Simulation summary

Crystal & Space group & Case & Functional & Remark & Result \\
\hline
ordered Hf0.5Zr0.5O2 & Pc & Hf-site La, ordered alloy & HSE06 & the host may rearrange around La_Hf(+1) & total magnetic moment in charge state +1 2 μ_B \\
monoclinic HfO2 & - & interstitial N next to Hf-site Ta & HSE06 & Ta_Hf–N_i can rearrange into a lower defect; another spin is within 0.1 eV & total magnetic moment in charge state -4 2 μ_B \\
β-Si3N4 & - & vacancy on the Si sublattice next to Si-site P & HSE06 & the host may rearrange around P_Si–v_Si(-2); P_Si–v_Si can rearrange into a lower defect & total magnetic moment in charge state -2 1 μ_B \\
c-Si & - & substitutional P impurity next to a substitutional Au impurity & HSE06 & another spin is within 0.1 eV & total magnetic moment in charge state 0 2 μ_B \\
alpha-quartz SiO2 & P3221 & C on Si's site & HSE06 & - & total magnetic moment in charge state +1 1 μ_B; total magnetic moment in charge state 0 0 μ_B \\
wurtzite GaN & P63mc & As on N's site next to Ca on Ga's site & HSE06 & As_N–Ca_Ga can rearrange into a lower defect & total magnetic moment in charge state +3 0 μ_B; total magnetic moment in charge state +2 1 μ_B; total magnetic moment in charge state +1 0 μ_B; total magnetic moment in charge state 0 1 μ_B; total magnetic moment in charge state -1 0 μ_B \\
2H-MoS2 & P6_3/mmc & vacancy on the Mo sublattice next to Mo-site Ti & HSE06 & - & total magnetic moment in charge state -1 1 μ_B \\
alpha-Al2O3 & R-3c & Al-site Mg next to Al-site C & HSE06 & C_Al–Mg_Al(-5) has rearranged away from the named sites; the host may rearrange around C_Al–Mg_Al(-5); some electrons of C_Al–Mg_Al(-5) may be the host's own; C_Al–Mg_Al(-5) may not be converged & total magnetic moment in charge state -5 1 μ_B \\
alpha-CaF2 & - & fluorine–calcium divacancy & HSE06 & - & total magnetic moment in charge state 0 1 μ_B; total magnetic moment in charge state -1 0 μ_B; total magnetic moment in charge state -2 1 μ_B \\
indium gallium zinc oxide (InGaZnO4) & P2/m & vacancy on the Ga sublattice next to Ga-site Al, ordered alloy & HSE06 & Al_Ga–v_Ga can rearrange into a lower defect & total magnetic moment in charge state -2 1 μ_B; total magnetic moment in charge state -3 0 μ_B \\
rutile SnO2 & - & Sn-site In next to Sn-site Al & HSE06 & the host may rearrange around Al_Sn–In_Sn(+1) & total magnetic moment in charge state +1 1 μ_B \\
beta-Ga2O3 & C2/m & Li on Ga's site next to Ti on Ga's site & HSE06 & another spin is within 0.1 eV & total magnetic moment in charge state +2 3 μ_B \\
monoclinic ZrO2 & - & O-site F & HSE06 & - & total magnetic moment in charge state +1 0 μ_B; total magnetic moment in charge state 0 1 μ_B \\
hexagonal La2O3 & P-3m1 & interstitial H next to La-site Ge & HSE06 & some electrons of Ge_La–H_i(-3) may be the host's own; the host may rearrange around Ge_La–H_i(-3) & total magnetic moment in charge state -3 1 μ_B \\
4H-SiC & - & antisite Si on the C sublattice next to C-site F & HSE06 & - & total magnetic moment in charge state +3 0 μ_B; total magnetic moment in charge state +1 0 μ_B; total magnetic moment in charge state 0 1 μ_B; total magnetic moment in charge state -1 0 μ_B \\
zinc blende GaAs & - & As-site Si next to Ga-site Cu & HSE06 & Cu_Ga–Si_As can rearrange into a lower defect & total magnetic moment in charge state -1 0 μ_B; total magnetic moment in charge state -2 1 μ_B; total magnetic moment in charge state -3 0 μ_B \\
2H-WSe2 & P63/mmc & N on Se's site next to Nb on W's site & HSE06 & - & total magnetic moment in charge state 0 0 μ_B; total magnetic moment in charge state -1 1 μ_B; total magnetic moment in charge state -2 0 μ_B \\
CuAu-type In0.5Ga0.5As & - & interstitial H next to Ga-site Be, ordered alloy & HSE06 & - & total magnetic moment in charge state 0 0 μ_B \\
quartz-type GeO2 & - & vacancy on the O sublattice next to O-site N & HSE06 & N_O–v_O(+1) has rearranged away from the named sites & total magnetic moment in charge state +1 0 μ_B \\
zinc blende InP & F-43m & interstitial H next to In-site Zn & HSE06 & - & total magnetic moment in charge state 0 0 μ_B \\
wurtzite ZnO & P6_3mc & Zn-site Mg next to Zn-site Mg & HSE06 & - & total magnetic moment in charge state 0 0 μ_B \\
C-type Y2O3 & - & Y-site Hf next to Y-site Al & HSE06 & - & total magnetic moment in charge state +2 1 μ_B; total magnetic moment in charge state +1 0 μ_B; total magnetic moment in charge state 0 1 μ_B; total magnetic moment in charge state -1 0 μ_B \\
bixbyite In2O3 & Ia-3 & C on O's site next to Hf on In's site & HSE06 & the host may rearrange around C_O–Hf_In(+5); C_O–Hf_In(+5) may not be converged & total magnetic moment in charge state +5 0 μ_B \\
zinc blende ZnS & - & vacancy on the S sublattice next to Zn-site Ag & HSE06 & - & total magnetic moment in charge state +1 0 μ_B; total magnetic moment in charge state -1 0 μ_B \\
zircon-type ZrSiO4 & - & Zr-site La next to Si-site Al & HSE06 & the host may rearrange around Al_Si–La_Zr(+1) & total magnetic moment in charge state +1 1 μ_B \\
cubic Sc2O3 & Ia-3 & Sc-site Si next to Sc-site Si & HSE06 & the host may rearrange around Si_Sc–Si_Sc(+4) & total magnetic moment in charge state +4 2 μ_B \\